Computed values

1. amorphous Ga-Zn-O with Ga:Zn = 5:1, Ga atom (bonded to 4 O; 3.07 Å from the defect) at interstitial H (charge -1; as H on metal; nearest metals Ga at 1.7 Å, Ga at 2.0 Å, Ga at 2.5 Å, Zn at 2.9 Å and Ga at 3.1 Å): r2SCAN (remark: not checked against measurements; a learned potential made the glass; usually not the lowest form at this charge; without the cell's charged background, about 0.2 eV higher per unit of positive charge; with the core hole its sign may differ) initial-state Ga 1s binding energy relative to the average for gallium in the defect-free film 0.08 eV, initial-state ΔBE(Ga 1s) vs. the same atom without the defect -0.08 eV